DFT results

intermetallic Mg₅PdSn (P4/mmm, no. 123); r²SCAN; volume 21 Å³/atom
AlGa₄BN₆ (R3, no. 146), ε_[0001] = +2%, uniaxial; r²SCAN; volume 10 Å³/atom